When the decomposition of CH3OH* to CH2OH* + H* on the (10-15) surface of ruthenium precovered with ethylbenzene at 1.8 molecules per square nanometer (1.69 nm² cell, PhEt: ethylbenzene) is calculated with rev-vdW-DF2 (remark: this method missed its lab check on clean surfaces' barriers; any barrier to entering the layer is left out), the energy of the transition state relative to the gas-phase reactant is -0.16 eV.
We ran RPBE//rev-vdW-DF2 on the reaction HCOOH* → HCOO* + H* on Mo(110) precovered with 10.7 F per nm² (1.12 nm² cell) (remark: the layer has a lower arrangement that the search missed; the barrier may be too high, as the path starts above the reactants' lowest state; any barrier to entering the layer is left out) and found that its energy of the transition state relative to the gas-phase reactant is 0.33 eV.